r2SCAN+rVV10//rev-vdW-DF2 predicts that PhEt adsorbed on Ru(10-15) (PhEt: ethylbenzene) (remark: the same calculation in rev-vdW-DF2 missed its lab check on binding energies) has a harmonic free energy of adsorption at 10 Pa (200 °C) of -1.81 eV, a harmonic free energy of adsorption at 10 Pa (300 °C) of -1.52 eV and a harmonic free energy of adsorption at 10 Pa (400 °C) of -1.24 eV.

DFT-r2SCAN gives an In atom (bonded to 4 O and 1 H; to 5 O without the defect; 2.29 Å from the defect) at an O vacancy holding one H (charge +1; as H on metal; the missing O was bonded to 3 In; nearest metals In at 2.0 Å, In at 2.2 Å, In at 2.3 Å, Ga at 3.2 Å and Zn at 3.6 Å) in amorphous InGaZnO4 of low density (4.75 g/cm³) (remark: not checked against measurements; a learned potential made the glass; without the cell's charged background, about 0.2 eV higher per unit of positive charge; with the core hole its sign may differ) an initial-state In 1s binding-energy shift (relative to its element's mean in the defect-free film) of 1.00 eV and an initial-state In 1s binding-energy shift (relative to the same atom without the defect) of 0.75 eV.

DFT-PBEsol gives random substitution of nitrogen by chlorine in W2N (I41/amd) (defect-to-lattice-site ratio 12.0:100, corresponding to 36% of the nitrogen positions) (remark: the lattice partly rebuilt itself on relaxing; a cell changed shape, which a film might not allow; not fully relaxed) a typical distance from Cl to the nearest Cl of 2.84 Å, a typical distance from Cl to the nearest N of 2.82 Å, a typical distance from Cl to the nearest W of 2.38 Å, a typical distance from N to the nearest N of 2.80 Å, a typical distance from N to the nearest W of 2.03 Å and a typical distance from W to the nearest W of 2.60 Å.

DD-PBE0 gives F_O in amorphous In-Ga-Zn-O (In:Ga:Zn = 1:4:1) (at an O site with original bond lengths of 1.81 and 1.87 Å (Ga–O) and 1.94 Å (Zn–O)) (remark: a learned potential made the glass; not checked against measurements; one site in one model) a reaction energy of filling the O vacancy (negative if favourable) (from ½F2, charge 0 when empty and +1 when filled, Fermi level at the conduction band minimum) of -3.37 eV and a reaction energy of filling the O vacancy (negative if favourable) (from ½F2, charge +2 when empty and +1 when filled, Fermi level at the conduction band minimum) of -4.83 eV.